Simulation summary

VPtAl₂ (#123); DFT (r2SCAN); lattice parameter a 3.984 Å; c-axis lattice parameter 3.571 Å; ρ 8.789 g/cm3; mean distance to the closest neighbouring atom 2.675 Å
Ge₃C (#156); DFT (r2SCAN); lattice parameter a 3.604 Å; c-axis lattice parameter 6.086 Å; ρ 5.577 g/cm3; mean distance to the closest neighbouring atom 2.126 Å; shortest center-to-vertex distance in the Ge coordination polyhedron 2.006 Å; longest Ge–X distance (X = first-shell neighbor) 2.445 Å
MgCdZnO₃ (#156), +1.5% uniaxial strain along [1-100]; DFT (r2SCAN); lattice parameter a 3.349 Å; c-axis lattice parameter 8.323 Å; ρ 5.198 g/cm3; mean distance to the closest neighbouring atom 1.998 Å; shortest center-to-vertex distance in the O coordination polyhedron 1.942 Å; longest O–X distance (X = first-shell neighbor) 2.205 Å
In₄AlPAs₄ (#44), +3% uniaxial strain along [100]; hybrid DFT (HSE06); lattice parameter a 4.352 Å; lattice parameter b 4.223 Å; c-axis lattice parameter 29.46 Å; ρ 5.012 g/cm3; mean distance to the closest neighbouring atom 2.576 Å; shortest center-to-vertex distance in the As coordination polyhedron 2.495 Å
PtNiGa (#194); DFT (r2SCAN); lattice parameter a 4.100 Å; c-axis lattice parameter 5.416 Å; ρ 13.62 g/cm3; mean distance to the closest neighbouring atom 2.481 Å
CaGeTe₂ (#166); DFT (r2SCAN); lattice parameter a 4.371 Å; c-axis lattice parameter 21.71 Å; ρ 5.102 g/cm3; mean distance to the closest neighbouring atom 3.072 Å; shortest center-to-vertex distance in the Ca coordination polyhedron 3.176 Å; longest Ca–X distance (X = first-shell neighbor) 3.176 Å
Ca₂LaTaO₆ (#148); DFT (r2SCAN); lattice parameter a 5.926 Å; c-axis lattice parameter 14.26 Å; ρ 5.698 g/cm3; mean distance to the closest neighbouring atom 2.105 Å; shortest center-to-vertex distance in the Ca coordination polyhedron 2.315 Å; longest Ca–X distance (X = first-shell neighbor) 2.526 Å
Co₂CuSn (#123); DFT-PBEsol; lattice parameter a 3.784 Å; c-axis lattice parameter 3.532 Å; ρ 9.852 g/cm3; mean distance to the closest neighbouring atom 2.588 Å; average distance from Co to its 12 nearest neighbors 2.618 Å
BaCa₃Se₄ (#194); hybrid DFT (HSE06); lattice parameter a 4.294 Å; c-axis lattice parameter 28.52 Å; ρ 4.182 g/cm3; mean distance to the closest neighbouring atom 3.026 Å
SrLaAg2Ge2 (P-3m1); DFT (r2SCAN); lattice parameter a 4.498 Å; c-axis lattice parameter 8.556 Å; ρ 6.506 g/cm3; mean distance to the closest neighbouring atom 2.840 Å
In₄NPSbAs (#82); DFT (r2SCAN); lattice parameter a 5.924 Å; c-axis lattice parameter 11.50 Å; ρ 5.768 g/cm3; mean distance to the closest neighbouring atom 2.381 Å
Sr₂Au₂ZnSi₅ (#38), +1% uniaxial strain along [100]; DFT (r2SCAN); lattice parameter a 6.338 Å; lattice parameter b 6.181 Å; c-axis lattice parameter 10.11 Å; ρ 6.500 g/cm3; mean distance to the closest neighbouring atom 2.677 Å; shortest center-to-vertex distance in the Zn coordination polyhedron 2.597 Å
CuPt-ordered Ga₂AsSb, +1.5% biaxial strain in the (0001) plane; DFT (r2SCAN); lattice parameter a 4.240 Å; c-axis lattice parameter 20.35 Å; ρ 5.284 g/cm3; mean distance to the closest neighbouring atom 2.523 Å; shortest center-to-vertex distance in the As coordination polyhedron 2.457 Å; longest As–X distance (X = first-shell neighbor) 2.559 Å
BeCuAgGeSe₄ (#82); DFT (r2SCAN); lattice parameter a 5.429 Å; c-axis lattice parameter 11.78 Å; ρ 5.442 g/cm3; mean distance to the closest neighbouring atom 2.354 Å
Ga₇As₄Sb₃ (#160), at 2 GPa; DFT (r2SCAN); lattice parameter a 4.112 Å; c-axis lattice parameter 70.55 Å; ρ 5.561 g/cm3; mean distance to the closest neighbouring atom 2.473 Å; shortest center-to-vertex distance in the As coordination polyhedron 2.429 Å; longest As–X distance (X = first-shell neighbor) 2.492 Å
TaPd₃Si₂ (#123); DFT (r2SCAN); lattice parameter a 2.961 Å; c-axis lattice parameter 9.985 Å; ρ 10.55 g/cm3; mean distance to the closest neighbouring atom 2.595 Å; average distance from Pd to its 13 nearest neighbors 2.792 Å
TiRh₅ (#65), at 15 GPa; DFT (r2SCAN); lattice parameter a 3.741 Å; lattice parameter b 11.30 Å; c-axis lattice parameter 3.748 Å; ρ 11.79 g/cm3; mean distance to the closest neighbouring atom 2.640 Å; shortest center-to-vertex distance in the Ti coordination polyhedron 2.635 Å
Pd₃Ge (#140); DFT (r2SCAN); lattice parameter a 5.443 Å; c-axis lattice parameter 8.038 Å; ρ 10.93 g/cm3; mean distance to the closest neighbouring atom 2.543 Å
In3BiTe2 (C2/m); DFT-PBEsol; lattice parameter a 7.519 Å; lattice parameter b 4.343 Å; c-axis lattice parameter 10.79 Å; ρ 7.621 g/cm3; mean distance to the closest neighbouring atom 3.083 Å; average distance from Bi to its 6 nearest neighbors 3.081 Å
NaSnAs (#156); DFT (r2SCAN); lattice parameter a 4.015 Å; c-axis lattice parameter 5.916 Å; ρ 4.356 g/cm3; mean distance to the closest neighbouring atom 2.804 Å
LaCu₂InO₄ (#164), -1.5% biaxial strain in the (0001) plane; hybrid DFT (HSE06); lattice parameter a 3.543 Å; c-axis lattice parameter 11.56 Å; ρ 5.878 g/cm3; mean distance to the closest neighbouring atom 1.942 Å; shortest center-to-vertex distance in the Cu coordination polyhedron 1.815 Å; longest Cu–X distance (X = first-shell neighbor) 1.828 Å
Na₂InGaH₄ (#38), +1.6% uniaxial strain along [001]; DFT (r2SCAN); lattice parameter a 4.561 Å; lattice parameter b 4.978 Å; c-axis lattice parameter 11.52 Å; ρ 2.980 g/cm3; mean distance to the closest neighbouring atom 1.900 Å; shortest center-to-vertex distance in the Na coordination polyhedron 2.423 Å
MgZr3N (Pmmm), -3.6% uniaxial strain along [100]; DFT (r2SCAN); lattice parameter a 3.210 Å; lattice parameter b 4.464 Å; c-axis lattice parameter 6.522 Å; ρ 5.543 g/cm3; mean distance to the closest neighbouring atom 2.424 Å; shortest center-to-vertex distance in the N coordination polyhedron 2.225 Å
NaZnSH (#166); DFT (r2SCAN); lattice parameter a 3.776 Å; c-axis lattice parameter 32.09 Å; ρ 3.054 g/cm3; mean distance to the closest neighbouring atom 2.055 Å